Simulation summary

Q: What does r2SCAN give for AlFe₁₄Mn(100) surface (#65)?
A: The specific surface energy is 2.23 J/m^2.

Task: estimate the r2SCAN result for Ti₄ON(011) surface (#10).
Answer: specific surface energy 2.32 J/m^2

Q: What does r²SCAN+rVV10 give for Hg₄TeSe₃(112̄0) surface (#160)?
A: The specific surface energy is 0.27 J/m^2.

Q: What does r2SCAN give for Fe₂ZnPb₃Ag₆S₁₂(116) surface (#82)?
A: The specific surface energy is 0.34 J/m^2.

Q: What does r²SCAN+rVV10 give for TiRb₂TeS₂(100) surface (#63)?
A: The specific surface energy is 0.32 J/m^2.

Q: What does r2SCAN give for Al₃RuHf₂(202̄1) surface (#194)?
A: The specific surface energy is 1.96 J/m^2.

Task: estimate the r2SCAN result for Zr₂Ge(103) surface (#140).
Answer: specific surface energy 2.12 J/m^2

Q: What does r2SCAN give for the (110) surface of MnCo2Ga3 (P4/mmm)?
A: The specific surface energy is 1.47 J/m^2.

Q: What does r2SCAN give for MnTb₇I₁₂(101̄0) surface (#148)?
A: The specific surface energy is 0.16 J/m^2.

Task: estimate the r2SCAN result for the (110) surface of Li5Mg2Ag5 (C2/m).
Answer: specific surface energy 0.76 J/m^2

Q: What does r²SCAN+rVV10 give for Al₂Pd₅Y(001) surface (#139)?
A: The specific surface energy is 1.90 J/m^2.

Task: estimate the r2SCAN result for BeAg₂SiTe₄(110) surface (#82).
Answer: specific surface energy 0.42 J/m^2

Task: estimate the r²SCAN+rVV10 result for the (110) surface of Sr2Ga (Pnma).
Answer: specific surface energy 0.66 J/m^2

Task: estimate the r2SCAN result for ZrY₄Si₃(112̄2) surface (#162).
Answer: specific surface energy 1.30 J/m^2

Q: What does r2SCAN give for the (0001) surface of ZrNb3In2C2 (P3m1)?
A: The specific surface energy is 1.87 J/m^2.

Q: What does r2SCAN give for B2 silver(I) fluoride(111) surface?
A: The specific surface energy is 0.52 J/m^2.

Task: estimate the r²SCAN+rVV10 result for HoSe₂(001) surface (#129).
Answer: specific surface energy 0.70 J/m^2

Q: What does r2SCAN give for Al₆Co₅(100) surface (#71)?
A: The specific surface energy is 2.18 J/m^2.

Task: estimate the r2SCAN result for the (0001) surface of CaSnO3 (R-3).
Answer: specific surface energy 0.93 J/m^2

Q: What does r²SCAN+rVV10 give for the (110) surface of Ga5As3Se3 (Pmm2)?
A: The specific surface energy is 0.85 J/m^2.

Q: What does r²SCAN+rVV10 give for In₄RhPr(101) surface (#51)?
A: The specific surface energy is 1.10 J/m^2.

Q: What does r2SCAN give for LaGeS₃(100) surface (#14)?
A: The specific surface energy is 0.42 J/m^2.

Task: estimate the r2SCAN result for the (310) surface of MgZr4N5 (I4/m).
Answer: specific surface energy 1.55 J/m^2

Task: estimate the r2SCAN result for the (21-31) surface of ScHf5 (P-62m).
Answer: specific surface energy 1.98 J/m^2

Task: estimate the r2SCAN result for CsCl-type ZnZr(110) surface.
Answer: specific surface energy 1.86 J/m^2

Task: estimate the r2SCAN result for the (310) surface of Nb4CrSi3 (I4/mcm).
Answer: specific surface energy 2.59 J/m^2

Task: estimate the r2SCAN result for Ga₆La₄O₁₅(100) surface (#46).
Answer: specific surface energy 1.26 J/m^2

Task: estimate the r2SCAN result for the (211) surface of YB6 (Pm-3m).
Answer: specific surface energy 1.85 J/m^2

Task: estimate the r2SCAN result for the (0001) surface plane of minrecordite (CaZnC₂O₆).
Answer: specific surface energy 0.74 J/m^2

Q: What does r2SCAN give for GaZr₂(111) surface (#140)?
A: The specific surface energy is 1.92 J/m^2.

Q: What does r²SCAN+rVV10 give for SnIn₃I₅(101) surface (#19)?
A: The specific surface energy is 0.22 J/m^2.

Q: What does r2SCAN give for L21 SnMnCu₂(211) surface?
A: The specific surface energy is 1.01 J/m^2.